Simulation summary

a-InGaZnO4 (low density, 5.24 g/cc), O atom (bonded to 2 In and 1 Zn; 3.86 Å from the defect) at interstitial H (charge -1; as H on metal; nearest metals In at 1.8 Å, In at 1.9 Å, Zn at 2.8 Å, Zn at 3.0 Å and Zn at 3.3 Å) / DFT (r2SCAN) (remark: not checked against measurements; a learned potential made the glass; usually not the lowest form at this charge; includes a lasting rearrangement of the glass; without the cell's charged background, about 0.2 eV higher per unit of positive charge; with the core hole its sign may differ) / initial-state oxygen 1s core-electron binding energy minus its mean value in the film without defects -0.84 eV / initial-state O 1s core-level binding energy shift relative to the same atom in the defect-free structure -0.29 eV
amorphous multicomponent oxide with In, Ga and Zn cations in a mole ratio of 1:3:2, O atom (bonded to 1 In, 1 Ga and 1 Zn; 3.19 Å from the defect) at an O vacancy (charge 0; the missing O was bonded to 2 Ga and 1 Zn; nearest metals Ga at 1.5 Å, Ga at 1.8 Å, Zn at 2.7 Å, Ga at 3.4 Å and Zn at 3.5 Å) / DFT (r2SCAN) (remark: not checked against measurements; a learned potential made the glass; with the core hole its sign may differ) / initial-state oxygen 1s core-electron binding energy minus its mean value in the film without defects -0.04 eV / initial-state O 1s core-level binding energy shift relative to the same atom in the defect-free structure 0.09 eV
amorphous multicomponent oxide with In, Ga and Zn cations in a mole ratio of 4:2:3, O atom (bonded to 3 In and 1 Zn; 3.54 Å from the defect) at interstitial H (charge -1; as H on metal; nearest metals In at 1.8 Å, In at 2.0 Å, Ga at 2.1 Å, In at 2.6 Å and In at 3.5 Å) / DFT (r2SCAN) (remark: not checked against measurements; a learned potential made the glass; usually not the lowest form at this charge; without the cell's charged background, about 0.2 eV higher per unit of positive charge; with the core hole its sign may differ) / initial-state oxygen 1s core-electron binding energy minus its mean value in the film without defects -0.40 eV / initial-state O 1s core-level binding energy shift relative to the same atom in the defect-free structure -0.22 eV
amorphous multicomponent oxide with In, Ga and Zn cations in a mole ratio of 5:1:6, O atom (bonded to 2 In and 2 Zn; 3.73 Å from the defect) at interstitial H (charge +1; as a hydroxyl; nearest metals Zn at 2.4 Å, Zn at 2.4 Å, In at 2.5 Å, Zn at 2.8 Å and In at 2.9 Å) / DFT (r2SCAN) (remark: not checked against measurements; a learned potential made the glass; without the cell's charged background, about 0.2 eV higher per unit of positive charge; with the core hole its sign may differ) / initial-state oxygen 1s core-electron binding energy minus its mean value in the film without defects 0.25 eV / initial-state O 1s core-level binding energy shift relative to the same atom in the defect-free structure 0.05 eV
amorphous In-Ga-Zn oxide (In:Ga:Zn = 3:1:2), O atom (bonded to 3 In and 1 Zn; 3.73 Å from the defect) at interstitial H (charge +1; as a hydroxyl; nearest metals Zn at 2.3 Å, Zn at 2.3 Å, In at 2.6 Å, In at 2.9 Å and In at 3.0 Å) / DFT (r2SCAN) (remark: not checked against measurements; a learned potential made the glass; without the cell's charged background, about 0.2 eV higher per unit of positive charge; with the core hole its sign may differ) / initial-state oxygen 1s core-electron binding energy minus its mean value in the film without defects -0.15 eV / initial-state O 1s core-level binding energy shift relative to the same atom in the defect-free structure 0.23 eV
amorphous In-Ga-Zn oxide (In:Ga:Zn = 2:1:1), O atom (bonded to 1 In, 1 Ga and 1 Zn; 2.04 Å from the defect) at interstitial H (charge -1; as a hydroxyl; nearest metals In at 2.5 Å, In at 2.7 Å, Zn at 2.7 Å, In at 2.8 Å and Ga at 3.0 Å) / DFT (r2SCAN) (remark: not checked against measurements; a learned potential made the glass; metals trap two of the electrons, and in HSE06 such forms are almost never as stable as charge +1; includes a lasting rearrangement of the glass; without the cell's charged background, about 0.2 eV higher per unit of positive charge; with the core hole its sign may differ) / initial-state oxygen 1s core-electron binding energy minus its mean value in the film without defects 0.18 eV / initial-state O 1s core-level binding energy shift relative to the same atom in the defect-free structure 0.52 eV
amorphous multicomponent oxide with In, Ga and Zn cations in a mole ratio of 4:1:1, O atom (bonded to 2 In and 2 Zn; to 2 In and 1 Zn without the defect; 3.14 Å from the defect) at interstitial H (charge -1; as a hydroxyl; nearest metals In at 2.6 Å, In at 2.6 Å, Zn at 2.7 Å, In at 2.8 Å and In at 2.8 Å) / DFT (r2SCAN) (remark: not checked against measurements; a learned potential made the glass; metals trap two of the electrons, and in HSE06 such forms are almost never as stable as charge +1; without the cell's charged background, about 0.2 eV higher per unit of positive charge; with the core hole its sign may differ) / initial-state oxygen 1s core-electron binding energy minus its mean value in the film without defects 0.04 eV / initial-state O 1s core-level binding energy shift relative to the same atom in the defect-free structure 0.37 eV
amorphous indium-gallium oxide (1:2 In:Ga), O atom (bonded to 2 Ga; to 1 In and 2 Ga without the defect; 1.75 Å from the defect) at interstitial H (charge -1; as a hydroxyl; nearest metals In at 2.6 Å, In at 2.8 Å, Ga at 2.9 Å, Ga at 3.0 Å and Ga at 3.4 Å) / DFT (r2SCAN) (remark: not checked against measurements; a learned potential made the glass; metals trap two of the electrons, and in HSE06 such forms are almost never as stable as charge +1; without the cell's charged background, about 0.2 eV higher per unit of positive charge; with the core hole its sign may differ) / initial-state oxygen 1s core-electron binding energy minus its mean value in the film without defects -0.70 eV / initial-state O 1s core-level binding energy shift relative to the same atom in the defect-free structure -0.55 eV
amorphous multicomponent oxide with In, Ga and Zn cations in a mole ratio of 1:4:1, O atom (bonded to 4 Ga; 3.12 Å from the defect) at interstitial H (charge +1; as a hydroxyl; nearest metals Ga at 2.4 Å, Ga at 2.5 Å, Ga at 2.6 Å, Ga at 2.6 Å and In at 2.7 Å) / DFT (r2SCAN) (remark: not checked against measurements; a learned potential made the glass; without the cell's charged background, about 0.2 eV higher per unit of positive charge; with the core hole its sign may differ) / initial-state oxygen 1s core-electron binding energy minus its mean value in the film without defects 0.74 eV / initial-state O 1s core-level binding energy shift relative to the same atom in the defect-free structure 0.33 eV
amorphous In-Ga oxide (In:Ga = 3:1), O atom (bonded to 3 In; 3.42 Å from the defect) at an O vacancy (charge 0; the missing O was bonded to 1 In and 2 Ga; nearest metals Ga at 1.6 Å, Ga at 1.9 Å, In at 2.0 Å, Ga at 3.2 Å and In at 3.2 Å) / DFT (r2SCAN) (remark: not checked against measurements; a learned potential made the glass; with the core hole its sign may differ) / initial-state oxygen 1s core-electron binding energy minus its mean value in the film without defects -0.62 eV / initial-state O 1s core-level binding energy shift relative to the same atom in the defect-free structure -0.14 eV
amorphous multicomponent oxide with In, Ga and Zn cations in a mole ratio of 1:3:6, O atom (bonded to 1 Ga and 2 Zn; to 1 In, 1 Ga and 2 Zn without the defect; 3.74 Å from the defect) at interstitial H (charge -1; as a hydroxyl; nearest metals Ga at 2.4 Å, Zn at 2.6 Å, In at 2.7 Å, In at 2.7 Å and Zn at 3.0 Å) / DFT (r2SCAN) (remark: not checked against measurements; a learned potential made the glass; metals trap two of the electrons, and in HSE06 such forms are almost never as stable as charge +1; without the cell's charged background, about 0.2 eV higher per unit of positive charge; with the core hole its sign may differ) / initial-state oxygen 1s core-electron binding energy minus its mean value in the film without defects -0.30 eV / initial-state O 1s core-level binding energy shift relative to the same atom in the defect-free structure -0.66 eV
amorphous multicomponent oxide with In, Ga and Zn cations in a mole ratio of 5:1:3, O atom (bonded to 3 In; 3.79 Å from the defect) at interstitial H (charge -1; as a hydroxyl; nearest metals Zn at 2.5 Å, Zn at 2.6 Å, Zn at 2.6 Å, In at 2.9 Å and In at 2.9 Å) / DFT (r2SCAN) (remark: not checked against measurements; a learned potential made the glass; metals trap two of the electrons, and in HSE06 such forms are almost never as stable as charge +1; includes a lasting rearrangement of the glass; without the cell's charged background, about 0.2 eV higher per unit of positive charge; with the core hole its sign may differ) / initial-state oxygen 1s core-electron binding energy minus its mean value in the film without defects -0.28 eV / initial-state O 1s core-level binding energy shift relative to the same atom in the defect-free structure -0.13 eV